Calculated properties

| formula | space group | system | method | result | experimental value |
|---|---|---|---|---|---|
| Ni2Cu3Al3 | C2/m | - | WC | density of states within about 0.2 eV of the Fermi energy 0.341 states/eV per atom | - |
| Mn3IrAl3Sn | P-6m2 | - | PBE | density of states within about 0.2 eV of the Fermi energy 0.683 states/eV per atom; spin polarization near E_F -29.71 %; largest on-site spin moment 1.925 Bohr magnetons | - |
| V | Im-3m | at 7.5 gigapascals | PBEsol | density of states within about 0.2 eV of the Fermi energy 1.647 states/eV per atom; Fermi-surface average of v_F 4.258 10⁵ m/s; melting temperature 2426 K | V (Im-3m) at ambient pressure: melting point = 1890 °C, or 2163 K (rounded to nearest 10 C) |
| PdIr3GeSi3 | Pm | - | r²SCAN | density of states within about 0.2 eV of the Fermi energy 0.214 states/eV per atom | - |
| Ge2Si2C | R3m | -3% (0001) biaxial strain | PBE+D3(BJ) | density of states within about 0.2 eV of the Fermi energy 0.218 states/eV per atom | - |
| Fe2RuNi | P2/m | same cell size and shape as Fe2CoNi | PBE | density of states within about 0.2 eV of the Fermi energy 1.365 states/eV per atom; Fermi-surface average of v_F 2.564 10⁵ m/s; spin polarization near E_F 4.51 %; largest on-site spin moment 1.976 Bohr magnetons | - |
| ZnGeO3 | R3m | - | r2SCAN+D3(BJ) | density of states within about 0.2 eV of the Fermi energy 0.128 states/eV per atom | - |
| Ga4N2PAs | Pm | - | PBE | density of states within about 0.2 eV of the Fermi energy 0.104 states/eV per atom | - |
| NiAs-type SnCu | - | - | PBEsol | density of states within about 0.2 eV of the Fermi energy 0.329 states/eV per atom; Fermi-surface average of v_F 11.60 10⁵ m/s; orientationally averaged unscreened plasma frequency 8.278 eV; unscreened plasma energy in the basal plane 8.590 eV; intraband plasma frequency ω_p (E ∥ c) 7.614 eV; ⟨ρλ⟩ (orientational average) 8.872 10⁻¹⁶ Ω m² | - |
| C15 CaPt2 | Fd-3m | - | WC | density of states within about 0.2 eV of the Fermi energy 0.711 states/eV per atom | - |
| PtIrGe2 | Pmc21 | - | TPSS | density of states within about 0.2 eV of the Fermi energy 0.161 states/eV per atom | - |
| ordered TiS0.5Se1.5 | P3m1 | - | optB88-vdW | density of states within about 0.2 eV of the Fermi energy 0.288 states/eV per atom | - |